Calculated properties

According to r²SCAN on HSE06 geometries, the Be_Hf defect in monoclinic HfO2 [#14] (charge -1, spin 1/2, about C1 symmetry, nucleus: Hf with 7 O at 2.03 to 2.20 Å, 2.19 Å from the atom with the most spin) (remark: this charge is never the stable one; the isotropic part lacks core polarization) has an A_iso(¹⁷⁷Hf) of -21.1 MHz and an axial part (A∥ − A_iso)/2 of the ¹⁷⁷Hf hyperfine tensor of -0.72 MHz.